Computed values

The (Si_Zr–Oᵢ) defect complex in monoclinic ZrO₂ (space group P2₁/c, #14) (charge +1, spin 1/2, about C1 symmetry, nucleus: Zr with 8 O at 2.04 to 2.71 Å, 2.71 Å from the atom with the most spin) was studied in r²SCAN on HSE06 geometries (remark: the isotropic part lacks core polarization; in a test radical the isotropic part was over 25% off the all-electron value), where its ⁹¹Zr anisotropic hyperfine coupling constant b (A∥ = a + 2b) equals 0.31 MHz. An ordered monolayer of the amine C8H19N (R-NH2 → RNH2*, R = octyl) on clean Ag(111) (packing density 3.97 molecules/nm², 2 per supercell) was studied in BEEF-vdW on rev-vdW-DF2 geometries (remark: this kind of calculation missed its lab check; such changes were mostly too negative; not every molecule is bonded to the surface), where its ΔWF upon coating equals -1.58 eV. Within TASK on r²SCAN+rVV10 geometries, the Pt(111)/Pca2_1-Hf₀.₅Zr₀.₅O₂(111)/Pt(111) junction in short circuit (6 cation planes thick, ordered alloy, fcc Pt strained to fit the film, abrupt single-domain model, polarization counted from cubic fluorite, with 1 O added for each outermost cation at its top interface, polarized toward the top interface) (remark: not checked against measurements; an electrode reconstructed; an electrode reconstructed in the reference capacitor) is found to have a top-interface n-type SBH change from its stoichiometric value of 1.10 eV. Within PBEsol ΔSCF on r²SCAN+rVV10 geometries, a Cl atom (in a molecule with no bond to the surface; bonded to Si; one of 6 alike) of intact adsorbed Si2Cl6 on bare Ir(111) (coverage 0.98 per nm²) (remark: not checked against measurements; at best metastable, as a reacted form is lower) is found to have a Cl 2p3/2 binding energy shift relative to Cl bonded to Si in gas-phase Si₂Cl₆ (work function of the adsorbate-free surface added) of -1.10 eV.